Simulation summary

formula, symmetry, system, method, remark, result, observed
magnesium metavanadate, "C2/m, no. 12", "Br_{O} defect (2-fold site), substitution level 1/36", DFT-LDA, -, net spin magnetic moment per cell 1 Bohr magnetons; largest local spin magnetic moment μ_spin 0.834 Bohr magnetons, -
Mn2FePdNi2, P4mm, "(110) surface, 5.8 Å film", r²SCAN, -, average nearest-neighbor distance 2.463 angstrom; slab thickness d between the centres of the outermost atoms 4.220 angstrom; shortest interatomic distance 2.364 angstrom, -
Y6AuSe5, C2/m, -, GGA-PBEsol, without LO-TO splitting, highest Γ-point phonon frequency 205 1/cm, -
Ti3Cu2, I4/mmm, "(110) surface, 8.7 Å film", PET-MAD-S 1.6 (machine-learned potential), -, surface formation energy 1.97 J m⁻², -
LuLF (001), "I41/a, no. 88", 10.5 Å thick film, WC, -, theoretical bandgap 6.78 eV, "bulk LiLuF4 (scheelite, I41/a): band gap = 11.0 eV"
AgS2, Fmmm, "sheet, 1 layer", r2SCAN+D3(BJ), -, cleaving energy 0.33 J m⁻², -
Zn5S2SeTe2, I-4m2, "(100) surface, 8.1 Å film", r2SCAN+rVV10, -, CBM depth below vacuum 3.50 eV, -
CrRu3, "Imm2, no. 44", "neutral V_{Cr} defect, 36-atom simulation cell", r2SCAN+rVV10, -, density of states within about 0.4 eV of the Fermi energy 0.928 states/eV per atom, -
GaIr2Ti (100), "I4/mmm, no. 139", 4.1 Å thick film, r²SCAN, -, average nearest-neighbor distance 2.415 angstrom; slab thickness d between the centres of the outermost atoms 2.929 angstrom; shortest interatomic distance 2.374 angstrom, -
MgSbSe2Br, C2/m, -, GGA-PBEsol, -, bulk modulus K 32 GPa, -
dirubidium tetrachlorochromate (100), "I4/mmm, no. 139", 12.4 Å thick film, HSE12s, -, VBM depth below vacuum 3.79 eV, -
Ni4CuIn, F-43m, -, GGA-PBEsol, not the ground state; doubtful, density of states within about 0.4 eV of the Fermi energy 0.994 states/eV per atom, -
ordered Ge0.4Si0.6C, "Imm2, no. 44", "2D sheet, 2 monolayers", r²SCAN, -, density of states within about 0.2 eV of the Fermi energy 0.133 states/eV per atom, -
AsCoV (001), "Pnma, no. 62", 3.4 Å thick film, r²SCAN, doubtful, WF 4.26 eV, -
MnFe3Co, Cm, "(010) surface, 7.9 Å film", GGA-PBEsol, -, net magnetization 2.11 μ_B/atom, -
Te6TiWZr, "P312, no. 149", -, rev-vdW-DF2, doubtful: the cell and its end members may not have kept one structure, ZrTi2Te6–ZrW2Te6 mixing energy (P-31m endmembers as reference) 6.817 meV atom⁻¹, -
AlNi7, "I4/mmm, no. 139", -, HSE, -, net magnetization 0.62 μ_B/atom, -
AgAuCu2In8, "I4/mmm, no. 139", -, GGA-PBEsol, -, density of states within about 0.4 eV of the Fermi energy 0.350 states/eV per atom; highest Γ-point phonon frequency of the simulation cell 171.4 1/cm; AuCuIn4–AgCuIn4 mixing energy (P4/mmm endmembers as reference) 0.703 meV atom⁻¹, -
FeZn2 (001), "Cmcm, no. 63", 4.2 Å thick film, HSE, -, spin polarization near the Fermi level 19.05 %; largest local spin magnetic moment μ_spin 3.219 Bohr magnetons, -
GeSi3Sn2, "P3m1, no. 156", "neutral V_{Si} defect (site 6 of 6), relative to the pure elements, supercell of 36 atoms", DFT-LDA, doubtful: it includes the strain energy of another functional's geometry, formation energy 1.87 eV, -
ordered Mg0.2Cd0.4Zn0.4Se, "R3m, no. 160", "neutral Se_{i} defect, relative to the pure elements, supercell of 40 atoms", DFT-LDA, doubtful: it includes the strain energy of another functional's geometry, formation energy 1.38 eV, -
C3Ti2V (100), "I4/mmm, no. 139", 7.5 Å thick film, PBEsol+DMFT, -, maximum long-time d-shell magnetic moment in the paramagnetic phase 0.129 Bohr magnetons; max. instantaneous d moment 1.748 Bohr magnetons; quasi-particle mass in units of the bare band mass 1.113, -
Mo4Ta3 (001), "I4/mmm, no. 139", 11.2 Å thick film, optB88-vdW, doubtful: it includes the strain energy of another functional's geometry, surface formation energy 4.00 J m⁻², -
chi-Co3W, -, "Ga_{Co} defect, 8.33% Ga substitution", DFT-LDA, -, density of states within about 0.4 eV of the Fermi energy 0.864 states/eV per atom; net spin magnetic moment per cell 0.000 Bohr magnetons; largest local spin magnetic moment μ_spin 0.000 Bohr magnetons, -